Simulation summary

HgSc2Se2Te2 [C2], +3% biaxial strain in the (001) plane by N12 => calculated minimum vertical band gap 1.309 eV
CdAs2 [I4122], +1.6% uniaxial strain along [001], other dimensions held by TASK => calculated minimum vertical band gap 1.650 eV
RbGaH4 [F-43m, No. 216] by PBEsol => calculated minimum vertical band gap 4.765 eV
Ba2SSe [R-3m, No. 166], -1.6% uniaxial strain along [0001] by HSE06 => calculated minimum vertical band gap 3.148 eV, strain-induced change in total energy 1.341 meV atom⁻¹, σ_uniaxial (tensile > 0) -0.737 GPa
HgZnS2 [R3m] by SCAN+rVV10 => calculated minimum vertical band gap 0.692 eV
In4S5Te [C2/m, No. 12] by HSE06 => calculated minimum vertical band gap 0.221 eV
Ca2SnSe3 [P-3m1, No. 164] by HSE06 => calculated minimum vertical band gap 1.883 eV
MgCdSSe [P3m1], at 1.5 GPa by AM05 => calculated minimum vertical band gap 1.878 eV